DFT results

Task: estimate the SevenNet-0 (machine-learned potential) result for SrCu3Zn2 (space group P6/mmm).
Answer: elastic tensor component C44 19.80 GPa, Poisson's ratio (Hill) 0.375, polycrystalline longitudinal sound velocity 3.734 km/s, shear sound speed (polycrystalline) 1.670 km/s and Debye temperature from elastic constants 216.4 K

Task: estimate the PBEsol result for In2C3 (space group C2/m) (remark: without LO-TO splitting).
Answer: highest optical phonon frequency at Γ 1746 cm^-1

Q: What does r²SCAN+D3(BJ)-ATM give for AlGaSe5 (space group I-4) (P = 1 GPa)?
A: The mean atomic volume is 23.7 Å^3/atom.

Task: estimate the PBEsol result for NbTi2C2N (space group P3m1).
Answer: K0 288 GPa